r2SCAN run on hexagonal HfZrPd4In2 [P-6m2], (11-20) facet, thickness t = 6.7 Å finished: mean nearest-neighbor separation = 2.697 Å, slab thickness between the outermost nuclei = 5.083 Å, shortest interatomic contact = 2.625 Å
r2SCAN run on orthorhombic LaRhSn2 [Cmcm], (001) facet, thickness t = 9.2 Å finished: theoretical energy gap = 0.00 eV